{"formula": "GeAsSe", "sg": "Pnna", "case": "I at the Se position", "xc": "r2SCAN+rVV10 with HSE06 band edges", "remark": "further charges may be stable", "zero-phonon line for hole capture in charge state -1 [eV]": 1.47, "lattice reorganization energy λ (h⁺ capture, initial q = -1) [eV]": 0.29, "average vibrational quantum for hole capture by a center of charge -1 [meV]": 17, "Huang–Rhys factor (lower bound) for hole capture in the -1 charge state": 17.3, "crossing-point barrier for nonradiative multiphonon hole capture by the center in charge state -1 [eV]": 1.23, "vertical emission energy for radiative hole capture by the -1 state [eV]": 1.19}
{"formula": "MgHg4Te5", "sg": "I-4m2", "case": "(1 0 0) face, terminated by MgHg4Te5 over MgHg4Te5, from the bulk band edges", "xc": "HSE06", "electron affinity (EA) [eV]": 4.91}
{"formula": "Ba7Al10", "sg": "R-3m", "case": "(0001) face, terminated by Ba over Al", "xc": "r2SCAN", "WF [eV]": 2.06}
{"formula": "Cd3Te2Se", "sg": "Cc", "case": "(010) surface, ending in Cd2TeSe over Cd, from the bulk band edges", "xc": "r2SCAN+rVV10", "electron affinity (EA) [eV]": 4.58}